Computed values

Calculations on the RhCl3···CH3OH precursor complex on the gas-phase protolysis pathway to Rh(CH3O)Cl2 + HCl (singlet spin state) with ωB97M-V//ωB97X-D3(BJ) (remark: not checked against measurements; a ground state's spin is unsure) yield an enthalpy relative to the separated reactants at 298 K of -108.2 kJ/mol. Calculations on the reactant complex of the gas-phase oxidative addition RhCl(PF3)2 + CH3OH → RhH(CH3O)Cl(PF3)2 (singlet) with PBE0-D3(BJ)//ωB97X-D3(BJ) (remark: not checked against measurements) yield an enthalpy relative to the separated reactants at 298 K of -108.3 kJ/mol. With r2SCAN-D4//ωB97X-D3(BJ), we obtain for an intermediate complex in the gas-phase addition reaction of MoO<sub>2</sub>F<sub>2</sub> with HCHO giving Mo(HCOO)(OH)F<sub>2</sub> (singlet, whose only reacting bonds are the old H-C and the new C-O) (remark: not checked against measurements) an enthalpy relative to the separated reactants at 298 K of -33.2 kJ/mol. With PBE0-D3(BJ)//ωB97X-D3(BJ), we obtain for the initial complex formed between MoO<sub>2</sub>Br<sub>2</sub> and CH<sub>3</sub>OH in the gas phase before protolytic cleavage to MoO<sub>2</sub>(CH<sub>3</sub>O)Br and HBr (multiplicity: singlet) (remark: not checked against measurements) an enthalpy relative to the separated reactants at 298 K of -39.7 kJ/mol.